DFT results

| formula | case | theory | remark | Al 2p3/2 core ionization energy (relative to the vacuum level of the surface with no adsorbate, calibrated using one experimental peak) [eV] |
|---|---|---|---|---|
| (0001)-oriented α-Al2O3 with its surface hydroxylated to 15.3 bridging OH per nm² | Al atom (in C2H6AlO3; bonded to 2 C and O, and to 2 O of the surface) of the adsorbed product of the step O-AlMe2* + O3 → O-AlMe(CH2-OOOH)* (earlier: AlMe3 monomer binds at O-H and loses Me as CH4), θ = 0.73 nm⁻² | HSE06 ΔSCF on r2SCAN+rVV10 geometries | its lab check passed, but had no case like this; its calibration, in a metal, may not carry over; the product may have lower forms | 77.22 |